Q: What does SevenNet-0 (machine-learned potential) give for a substitutional lead impurity at the indium site (Pb_In) in a sheet of GaInSe2 (1 in 9)?
A: The substitution energy is 0.6 eV.

Task: estimate the DFT (PBE) result for Ga3Al2As2Sb3 in R3m.
Answer: lowest optical phonon at the zone centre (negative if imaginary) 34.83 cm⁻¹